bilayer-stepped 4H-SiC(0001), otherwise H-saturated, reaction Al(CH3)3(g) → Al(CH3)2* + CH3* (dissociative adsorption; Al(CH3)2 goes to the C atom and CH3 to the Si atom) at an atom of a step's edge and a top atom bonded to it (bare C and bare Si), surface supercell of 2.62 nm² / ωB97M-V//r2SCAN+rVV10 (remark: not checked against measurements) / energy of reaction, from isolated reactants to product: -3.66 eV